Formula; Symmetry; Case; Method; Remark; Formation enthalpy [eV/atom]
Mo3Cr2FeB; Fd-3m; -; PBE; -; 0.00
ordered MnZr0.5Ti0.5O3; R3; -; PBEsol; "not the ground state; doubtful"; -2.42
TiWS2Se2; -; two-dimensional (2D) nanosheet; PBE; doubtful: it includes the strain energy of another functional's geometry; -0.82
Ba2CaZr3O9; P-3m1; -; LDA; doubtful: it includes the strain energy of another functional's geometry; -3.74